compound & symmetry & functional & remark & result \\
\hline
Ta2PtSe7 & C2/m & HSE06 + spin-orbit coupling & - & n$_{i}$ at 300 K 2.1e+20 cm^-3; n$_{i}$ at 600 K 2.2e+20 cm^-3; n$_{i}$ at 900 K 2.5e+20 cm^-3 \\
AuSb$_{2}$S$_{2}$ & P2$_{1}$/m & r2SCAN + spin-orbit coupling & The undoped crystal's own electrons and holes change the coefficient by 10 μV/K or more up to 10²¹ per cm³ at 300 K, up to 10²¹ at 600 K and up to 10²¹ at 900 K, and the second set's often at heavier doping and lower temperature too. Those values hang on the overlap, and on giving electrons and holes the same relaxation time. r2SCAN can close a real gap. HSE06 gives these bands no gap & n$_{i}$ at 300 K 3.4e+21 cm^-3; n$_{i}$ at 600 K 3.4e+21 cm^-3; n$_{i}$ at 900 K 3.4e+21 cm^-3 \\
lanthanum tantalum oxynitride & Fmmm & HSE06 + spin-orbit coupling & - & n$_{i}$ at 900 K 1.1e+16 cm^-3 \\
HgCdS2 & Pmn21 & r2SCAN + spin-orbit coupling & The undoped crystal's own electrons and holes change the coefficient by 10 μV/K or more up to 10¹⁸ per cm³ at 600 K and up to 10¹⁹ at 900 K, and the second set's often at heavier doping and lower temperature too. Those values, of which some even have their sign reversed, hang on the gap, and on giving electrons and holes the same relaxation time. r2SCAN usually makes a gap too narrow. HSE06 gives these bands a gap of 1.25 eV & n$_{i}$ at 600 K 2.9e+16 cm^-3; n$_{i}$ at 900 K 5e+17 cm^-3 \\
BaCdAsF & P4/nmm & r2SCAN + spin-orbit coupling & - & n$_{i}$ at 600 K 3e+14 cm^-3; n$_{i}$ at 900 K 3e+16 cm^-3 \\
Na$_{6}$WP$_{4}$ & P6$_{3}$mc & HSE06 + spin-orbit coupling & - & n$_{i}$ at 900 K 1.3e+16 cm^-3 \\
half-Heusler LiAlGe & - & r2SCAN + spin-orbit coupling & The undoped crystal's own electrons and holes change the coefficient by 10 μV/K or more up to 10¹⁸ per cm³ at 300 K, up to 10¹⁹ at 600 K and up to 10²⁰ at 900 K, and the second set's often at heavier doping and lower temperature too. Those values hang on the gap, and on giving electrons and holes the same relaxation time. r2SCAN usually makes a gap too narrow. HSE06 gives these bands a gap of 0.35 eV & n$_{i}$ at 300 K 1.2e+17 cm^-3; n$_{i}$ at 600 K 3.6e+18 cm^-3; n$_{i}$ at 900 K 1.5e+19 cm^-3 \\
InSb$_{2}$Se & C2/m & r2SCAN + spin-orbit coupling & The undoped crystal's own electrons and holes change the coefficient by 10 μV/K or more up to 10¹⁹ per cm³ at 300 K, up to 10²⁰ at 600 K and up to 10²⁰ at 900 K, and the second set's often at heavier doping and lower temperature too. Those values hang on the overlap, and on giving electrons and holes the same relaxation time. r2SCAN can close a real gap. HSE06 gives these bands a gap of 0.17 eV & n$_{i}$ at 300 K 8.7e+18 cm^-3; n$_{i}$ at 600 K 2.8e+19 cm^-3; n$_{i}$ at 900 K 6.5e+19 cm^-3 \\
3R-MoSeS & R3m & r2SCAN + spin-orbit coupling & The undoped crystal's own electrons and holes change the coefficient by 10 μV/K or more up to 10¹⁸ per cm³ at 900 K, and the second set's often at heavier doping and lower temperature too. Those values hang on the gap, and on giving electrons and holes the same relaxation time. r2SCAN usually makes a gap too narrow. HSE06 gives these bands a gap of 1.33 eV & n$_{i}$ at 600 K 1.5e+16 cm^-3; n$_{i}$ at 900 K 6.4e+17 cm^-3 \\
Cu2HgGeTe2Se2 & C2 & r2SCAN + spin-orbit coupling & The undoped crystal's own electrons and holes change the coefficient by 10 μV/K or more up to 10¹⁹ per cm³ at 300 K, up to 10²⁰ at 600 K and up to 10²⁰ at 900 K, and the second set's often at heavier doping and lower temperature too. Those values, of which some even have their sign reversed, hang on the overlap, and on giving electrons and holes the same relaxation time. r2SCAN can close a real gap. HSE06 gives these bands a gap of 0.34 eV & n$_{i}$ at 300 K 7.2e+18 cm^-3; n$_{i}$ at 600 K 2.1e+19 cm^-3; n$_{i}$ at 900 K 4.6e+19 cm^-3 \\
CuNb13O33 & C2/m & r2SCAN + spin-orbit coupling & The undoped crystal's own electrons and holes change the coefficient by 10 μV/K or more up to 10¹⁹ per cm³ at 900 K, and the second set's often at heavier doping and lower temperature too. Those values, of which some even have their sign reversed, hang on the gap, and on giving electrons and holes the same relaxation time. r2SCAN usually makes a gap too narrow. HSE06 gives these bands a gap of 1.96 eV; The holes are so heavy that they may hop rather than move in bands, which the calculation assumes & n$_{i}$ at 600 K 1.6e+16 cm^-3; n$_{i}$ at 900 K 6.5e+17 cm^-3 \\
Sc$_{2}$Rh$_{5}$SiB$_{2}$ & P4/mbm & HSE06 + spin-orbit coupling & - & n$_{i}$ at 300 K 5.4e+21 cm^-3; n$_{i}$ at 600 K 5.4e+21 cm^-3; n$_{i}$ at 900 K 5.4e+21 cm^-3 \\
tungsten sulfoselenide & P-3m1 & r2SCAN + spin-orbit coupling & The undoped crystal's own electrons and holes change the coefficient by 10 μV/K or more up to 10¹⁸ per cm³ at 900 K, and the second set's often at heavier doping and lower temperature too. Those values hang on the gap, and on giving electrons and holes the same relaxation time. r2SCAN usually makes a gap too narrow. HSE06 gives these bands a gap of 1.33 eV & n$_{i}$ at 600 K 1e+16 cm^-3; n$_{i}$ at 900 K 4.4e+17 cm^-3 \\
Cd$_{2}$GeAs$_{4}$ & Pnma & HSE06 + spin-orbit coupling & - & n$_{i}$ at 600 K 3.2e+16 cm^-3; n$_{i}$ at 900 K 6.6e+17 cm^-3 \\
ZrCu2P2 & P-3m1 & HSE06 + spin-orbit coupling & - & n$_{i}$ at 300 K 6e+20 cm^-3; n$_{i}$ at 600 K 6.2e+20 cm^-3; n$_{i}$ at 900 K 6.6e+20 cm^-3 \\
NaCl-type praseodymium bismuthide & - & r2SCAN + spin-orbit coupling & The undoped crystal's own electrons and holes change the coefficient by 10 μV/K or more up to 10²⁰ per cm³ at 300 K, up to 10²¹ at 600 K and up to 10²¹ at 900 K, and the second set's often at heavier doping and lower temperature too. Those values, of which some even have their sign reversed, hang on the overlap, and on giving electrons and holes the same relaxation time. r2SCAN can close a real gap. In the DFT code and without spin-orbit coupling, HSE06 gives these bands no gap & n$_{i}$ at 300 K 4.7e+20 cm^-3; n$_{i}$ at 600 K 4.9e+20 cm^-3; n$_{i}$ at 900 K 5.2e+20 cm^-3 \\
α-silver gallium oxide & - & r2SCAN + spin-orbit coupling & The undoped crystal's own electrons and holes change the coefficient by 10 μV/K or more up to 10¹⁸ per cm³ at 900 K, and the second set's often at heavier doping and lower temperature too. Those values hang on the gap, and on giving electrons and holes the same relaxation time. r2SCAN usually makes a gap too narrow. HSE06 gives these bands a gap of 2.01 eV & n$_{i}$ at 600 K 3.3e+15 cm^-3; n$_{i}$ at 900 K 2e+17 cm^-3 \\
MgCdSn2As4 & I-4 & HSE06 + spin-orbit coupling & - & n$_{i}$ at 600 K 3.1e+15 cm^-3; n$_{i}$ at 900 K 9.1e+16 cm^-3 \\
CaMoN$_{3}$ & C2/m & HSE06 + spin-orbit coupling & - & n$_{i}$ at 900 K 3.5e+16 cm^-3 \\
GeAs$_{2}$Se$_{4}$ & R-3m & r2SCAN + spin-orbit coupling & The undoped crystal's own electrons and holes change the coefficient by 10 μV/K or more up to 10¹⁸ per cm³ at 600 K and up to 10¹⁹ at 900 K, and the second set's often at heavier doping and lower temperature too. Those values hang on the gap, and on giving electrons and holes the same relaxation time. r2SCAN usually makes a gap too narrow. HSE06 gives these bands a gap of 0.75 eV & n$_{i}$ at 300 K 3.1e+14 cm^-3; n$_{i}$ at 600 K 3.5e+17 cm^-3; n$_{i}$ at 900 K 5.3e+18 cm^-3 \\
ordered W$_{0.75}$Mo$_{0.25}$Te$_{1.5}$Se$_{0.5}$ & P3m1 & HSE06 + spin-orbit coupling & - & n$_{i}$ at 300 K 4.6e+16 cm^-3; n$_{i}$ at 600 K 2.1e+18 cm^-3; n$_{i}$ at 900 K 9.5e+18 cm^-3 \\
ZnSiP & C2/m & r2SCAN + spin-orbit coupling & The undoped crystal's own electrons and holes change the coefficient by 10 μV/K or more up to 10¹⁹ per cm³ at 300 K, up to 10²⁰ at 600 K and up to 10²⁰ at 900 K, and the second set's often at heavier doping and lower temperature too. Those values, of which some even have their sign reversed, hang on the overlap, and on giving electrons and holes the same relaxation time. r2SCAN can close a real gap. HSE06 gives these bands a gap of 0.37 eV & n$_{i}$ at 300 K 7.1e+18 cm^-3; n$_{i}$ at 600 K 1.9e+19 cm^-3; n$_{i}$ at 900 K 3.8e+19 cm^-3 \\
HfRhBi & F-43m & HSE06 + spin-orbit coupling & - & n$_{i}$ at 600 K 2e+16 cm^-3; n$_{i}$ at 900 K 5e+17 cm^-3 \\
CdC$_{6}$O$_{4}$Cl$_{2}$·3H$_{2}$O & C2/c & r2SCAN + spin-orbit coupling & The undoped crystal's own electrons and holes change the coefficient by 10 μV/K or more up to 10¹⁸ per cm³ at 900 K, and the second set's often at heavier doping and lower temperature too. Those values hang on the gap, and on giving electrons and holes the same relaxation time. r2SCAN usually makes a gap too narrow. HSE06 gives these bands a gap of 2.11 eV; The holes are so heavy that they may hop rather than move in bands, which the calculation assumes & n$_{i}$ at 900 K 2.5e+17 cm^-3 \\
Sr3GaP3 & Cmce & HSE06 + spin-orbit coupling & - & n$_{i}$ at 900 K 1.7e+16 cm^-3 \\
Zr2Pd2InSb & I-42d & r2SCAN + spin-orbit coupling & The undoped crystal's own electrons and holes change the coefficient by 10 μV/K or more up to 10¹⁹ per cm³ at 600 K and up to 10²⁰ at 900 K, and the second set's often at heavier doping and lower temperature too. Those values, of which some even have their sign reversed, hang on the gap, and on giving electrons and holes the same relaxation time. HSE06 gives these bands a gap of 0.63 eV & n$_{i}$ at 300 K 1.9e+15 cm^-3; n$_{i}$ at 600 K 1.2e+18 cm^-3; n$_{i}$ at 900 K 1.3e+19 cm^-3 \\
kermesite (antimony oxysulfide) & - & r2SCAN + spin-orbit coupling & - & n$_{i}$ at 900 K 2.1e+16 cm^-3 \\
LiSr$_{2}$Si$_{3}$ & Fddd & r2SCAN + spin-orbit coupling & The undoped crystal's own electrons and holes change the coefficient by 10 μV/K or more up to 10²⁰ per cm³ at 300 K, up to 10²⁰ at 600 K and up to 10²¹ at 900 K, and the second set's often at heavier doping and lower temperature too. Those values, of which some even have their sign reversed, hang on the gap, and on giving electrons and holes the same relaxation time. r2SCAN usually makes a gap too narrow. HSE06 gives these bands no gap & n$_{i}$ at 300 K 3.7e+19 cm^-3; n$_{i}$ at 600 K 1.3e+20 cm^-3; n$_{i}$ at 900 K 2.6e+20 cm^-3 \\
CdS & R3m & r2SCAN + spin-orbit coupling & - & n$_{i}$ at 900 K 1.6e+15 cm^-3 \\
indium gallium zinc oxide & Cmcm & r2SCAN + spin-orbit coupling & - & n$_{i}$ at 900 K 4.6e+15 cm^-3 \\
Cu2InGaTe2Se2 & C2 & HSE06 + spin-orbit coupling & - & n$_{i}$ at 600 K 2.4e+15 cm^-3; n$_{i}$ at 900 K 8.6e+16 cm^-3 \\
ordered SbTe$_{0.5}$S$_{2.5}$ & Cmcm & r2SCAN + spin-orbit coupling & The undoped crystal's own electrons and holes change the coefficient by 10 μV/K or more up to 10¹⁹ per cm³ at 600 K and up to 10²⁰ at 900 K, and the second set's often at heavier doping and lower temperature too. Those values, of which some even have their sign reversed, hang on the gap, and on giving electrons and holes the same relaxation time. r2SCAN usually makes a gap too narrow. HSE06 gives these bands a gap of 0.65 eV & n$_{i}$ at 300 K 8.6e+15 cm^-3; n$_{i}$ at 600 K 1.7e+18 cm^-3; n$_{i}$ at 900 K 1.3e+19 cm^-3 \\